Simulation summary

Crystal & Space group & Method & Result \\
\hline
AgPS2 & #15 & r²SCAN & second-order elastic constant C46 -9.9 GPa \\
CaZnP2O7 & #14 & r²SCAN & second-order elastic constant C44 43.9 GPa; second-order elastic constant C55 39.6 GPa; second-order elastic constant C66 42.5 GPa; second-order elastic constant C15 -13.7 GPa; second-order elastic constant C25 -17.9 GPa; second-order elastic constant C35 -4.1 GPa \\